Calculated properties

HSE06 on r2SCAN geometries gives a Ga atom (bonded to 5 O; 2.21 Å from the defect) at an O vacancy holding one H (charge +1; as H on metal; the missing O was bonded to 3 Ga; nearest metals Ga at 1.7 Å, Ga at 2.1 Å, Ga at 2.2 Å, Ga at 3.4 Å and Ga at 3.6 Å) in indium gallium oxide (amorphous, 1 In per 5 Ga) (remark: such values missed their lab check; a learned potential made the glass; the structure isn't a minimum in HSE06) a ⁷¹Ga quadrupole coupling constant (C_Q) of -20.0 MHz. r2SCAN+rVV10 with HSE06 band edges predicts that a Ta_i center in alpha-MoTe2 (remark: a lower state may be missing; not converged with the cell's size; spin-orbit coupling matters here, and is left out; less sure for a partly filled d or f shell) has a (+1/0) thermodynamic transition level above the valence band edge of 0.42 eV, a (+1/0) thermodynamic transition level below the conduction band edge of 0.77 eV, a (0/-1) thermodynamic transition level above the valence band edge of 0.81 eV and a (0/-1) thermodynamic transition level below the conduction band edge of 0.38 eV. r2SCAN predicts that a Ga atom (bonded to 5 O; 2.08 Å from the defect) at an O vacancy with one H 3.9 Å away (charge -1; as H on metal; the missing O was bonded to 2 Ga and 2 Zn; the metals nearest to the vacant site are Ga at 1.4 Å, Ga at 1.7 Å, Ga at 2.1 Å, Ga at 3.0 Å and Ga at 3.6 Å) in gallium zinc oxide (amorphous, 5 Ga per 1 Zn) (remark: not checked against measurements; a learned potential made the glass; metals trap two of the electrons; without the cell's charged background, about 0.2 eV higher per unit of positive charge; with the core hole its sign may differ) has an initial-state contribution to the Ga 1s binding energy shift from the average over Ga atoms in the defect-free film of -0.17 eV and an initial-state gallium 1s core-electron binding energy minus that of the same atom without the defect of -0.27 eV. r2SCAN predicts that an In atom (bonded to 6 O; 3.81 Å from the defect) at interstitial H (charge +1; as a hydroxyl; nearest metals In at 2.4 Å, In at 2.6 Å, In at 2.7 Å, In at 2.8 Å and In at 3.1 Å) in amorphous indium gallium zinc oxide with an atomic ratio of In:Ga:Zn = 10:1:1 (remark: not checked against measurements; a learned potential made the glass; without the cell's charged background, about 0.2 eV higher per unit of positive charge; with the core hole its sign may differ) has an initial-state contribution to the In 1s binding energy shift from the average over In atoms in the defect-free film of -0.36 eV and an initial-state indium 1s core-electron binding energy minus that of the same atom without the defect of -0.02 eV. r2SCAN predicts that B3-type GaN with cation-site occupancies of 4.17% Be and 4.17% Si (stress-free, Ga44Be2Si2N48 SQS supercell, one configuration) (remark: not checked against measurements) has a total energy difference with respect to the wurtzite phase of 17.7 meV per formula unit. r2SCAN+rVV10 predicts that B3-type AlN with cation-site occupancies of 4.17% Sr and 4.17% Si (stress-free, Al44Sr2Si2N48 SQS supercell, one configuration) has an average AIM (Bader) charge of Al of 2.49 e, an average AIM (Bader) charge of Si of 3.13 e, an average AIM (Bader) charge of Sr of 1.37 e and an average AIM (Bader) charge of N of -2.47 e. r2SCAN gives a Zn atom (bonded to 4 O; 3.74 Å from the defect) at an O vacancy holding one H (charge +1; as H on metal; the missing O was bonded to 2 Ga and 1 Zn; nearest metals Ga at 1.8 Å, Ga at 2.7 Å, Zn at 3.0 Å, Zn at 3.5 Å and Ga at 3.6 Å) in gallium zinc oxide (amorphous, 1 Ga per 1 Zn) (remark: such values missed their lab check; a learned potential made the glass; the sign means little, as η is near 1) a ⁶⁷Zn quadrupolar coupling constant C_Q of -18.7 MHz and an EFG asymmetry parameter η of 0.94. rev-vdW-DF2 gives an ordered monolayer of the carboxylic acid C13H23F3O2 (R-COOH → RCOO* + ½ H2, R = 12,12,12-trifluorododecyl) on clean W(110) (molecules packed at 4.72 per nm², 1 to a cell) (remark: this kind of calculation missed its lab check; such changes were mostly too negative; a carboxylate has bent over, and binds through its carbon too) a ΔΦ of 0.26 eV. DD-PBE0 on HSE06 geometries gives the Si_Zr–Va_O pair in m-ZrO2 (charge +1, spin 1/2, on the O site with 3 Zr at a mean 2.09 Å, about C1 symmetry, nucleus: O with 4 Zr at 2.12 to 2.34 Å, 2.12 Å from the atom with the most spin) (remark: this charge is never the stable one) a ¹⁷O Fermi contact term of -8.85 MHz, a ¹⁷O anisotropic HFCC A_aniso (A∥ = A_iso + 2A_aniso) of -1.71 MHz, a nuclear quadrupole coupling constant of ¹⁷O of -0.64 MHz and an integrated spin magnetization in the atom's Voronoi volume of 0.013 electrons. CCSD(T)//ωB97X-D3(BJ) gives the gas-phase dissociative ionization e⁻ + NbF5(PH3) → NbF5 + PH3⁺ + 2 e⁻ (remark: not checked against measurements) a thermochemical threshold at 0 K of 10.33 eV. RPBE predicts that an O vacancy near the interface of SiO2 on Si0.5Ge0.5(001) strained to Si (2.0 Å into the amorphous SiO2 from interface 1, total charge 0, reaction: Si-Si + H2 → Si-H + H-Si) (remark: one path at one site in one model; may include a change elsewhere in the stack; not checked against measurements) has a ΔE‡ (forward) of 1.90 eV, a backward barrier of 2.10 eV and a reaction energy, ΔE of -0.20 eV. r2SCAN on r2SCAN+rVV10 geometries predicts that a Mo atom (bonded to 4 N, and to 3 Mo of the surface) of intact adsorbed Mo(NMe2)4 on bare Mo(110) (coverage 0.89 per nm²) (remark: partly dissociated, with a bond stretched by over 18%) has a Mo Bader charge (ground state) of 1.11 e, a final-state Bader charge of Mo, including the core-hole charge of 0.72 e and an increase in the adsorbate's Bader electron population with the core hole (an overestimate of the charge transfer) of 1.21. HSE06 on r2SCAN geometries gives W dopant on the Si sublattice at the C core of the 30° Shockley partial on the basal plane in SiC [No. 186] (4H polytype, Burgers vector 1/3⟨1-100⟩, line along ⟨11-20⟩, glide plane (0001), core structure: glide set, with its core atoms paired along the line, one defect per 12.3 Å of line) (remark: not checked against measurements) a most stable charge state at the dislocation core with the Fermi level at mid-gap of 0.00 e, a lowest-formation-energy charge state in the bulk crystal, EF at midgap of 1 e, a core-site defect level (+2/+1) above bulk Ev of 0.54 eV, a core-site defect level (+1/0) above bulk Ev of 1.38 eV, a core-site defect level (0/-1) above bulk Ev of 2.03 eV and a charge transition level ε(+2/+1) in the bulk, relative to the VBM of 1.03 eV. RPBE//r2SCAN+rVV10 predicts that the etch step *Zn + *OH + HF(g) + H2O(g) → *Zn-F + H2O(g) + H2O(g) (HF turning OH into H2O, with H2O as the proton's relay) on wurtzite ZnO(0001) carrying 5.6 bridging OH groups per nm² (supercell cross-section 1.08 nm²) (remark: not checked against measurements; a better way to the gas may need less; a higher saddle may lie on the way; other bonds change too; the polar slab has an unscreened field; the saddle covers only a later part of the step) has an overall reaction barrier, taken as the greatest climb from any state to a later one on the energy profile including desorption of 1.50 eV. BEEF-vdW on rev-vdW-DF2 geometries predicts that an ordered monolayer of the thiol C18H38S (R-SH → RS* + H*, R = octadecyl, H* on a surface anion) on clean MgO(100) (molecules packed at 3.25 per nm², 2 to a cell) (remark: not checked against measurements; protons moved, so the layer isn't quite the equation's product) has an energy change per molecule on reaction of the gas with the uncoated surface (negative if energy is released) of -1.43 eV. LAK on r2SCAN geometries predicts that an O atom (neighbours In at 2.14 Å (which has 5 O), In at 2.15 Å (6 O), In at 2.21 Å (5 O), In at 2.38 Å (6 O); 2.42 Å from the defect) at an O vacancy (charge 0; the missing O was bonded to 4 In; nearest metals In at 2.0 Å, In at 2.2 Å, In at 2.5 Å, In at 2.5 Å and In at 3.4 Å) in amorphous In2O3 (remark: such values missed their lab check; a learned potential made the glass; it may ionize in a larger cell) has a ¹⁷O quadrupole coupling constant (C_Q) of 2.39 MHz and an EFG asymmetry parameter η of 0.47.